r2SCAN meta-GGA run on La₂Rh₂Ir₃B₄ in Fmmm finished: avg. Bader charge (La) = 1.59 e, avg. Bader charge (Rh) = -0.50 e, avg. Bader charge (Ir) = -0.62 e, avg. Bader charge (B) = -0.08 e
r2SCAN meta-GGA run on Sr₂RuAuN in P4/mmm finished: G = 39.1 GPa, Young's modulus = 100 GPa, ν = 0.28, calculated density = 7.36 g/cm³, modulus of hydrostatic compression = 67.5 GPa, AU = 2.6
r²SCAN shifted to the HSE06 gap run on CsSb₂O₄(PO₄) in C2/m finished: n(0) = 1.68, ion-clamped dielectric constant = 2.82, n at 589 nm = 1.70, optical anisotropy Δn in the long-wavelength limit = 0.031, refractive-index anisotropy at 589 nm = 0.034, Abbe number = 48
r2SCAN meta-GGA run on La₃ScZn₄ in P4/mmm finished: volume-specific absorption cross-section σ_abs/V of a small sphere in H₂O (400–700 nm) = 19 μm²/μm³, volume-specific absorption cross-section σ_abs/V of a small sphere in H₂O (700–1350 nm) = 4.6 μm²/μm³
r2SCAN meta-GGA run on CaPd₄ in I4/m finished: unscreened free-carrier plasma energy ħω_p = 2.97 eV, lowest of the three principal unscreened plasma energies = 2.89 eV, lowest volume plasmon energy Ep = 9.04 eV, plasmonic quality factor −ε1/ε2 at 633 nm = 0.11, solar absorptance of an opaque sample = 42 %, VLT (10 nm film) = 24 %
r²SCAN+rVV10 run on Cs₂NaRuCl₆ in P-3m1 finished: avg. Bader charge (Cs) = 0.88 e, avg. Bader charge (Na) = 0.87 e, avg. Bader charge (Ru) = 1.19 e, avg. Bader charge (Cl) = -0.64 e
HSE06 hybrid DFT run on CsKMgCl₄ in P2₁/m finished: theoretical band-gap energy = 6.4 eV
r2SCAN meta-GGA run on Cs4Na2ScGaF12 in R-3m finished: η of the EFG at Ga = 0.00, absolute value of eQV_zz/h at the gallium nucleus = 4.11 MHz, highest Ga NQR frequency = 2.06 MHz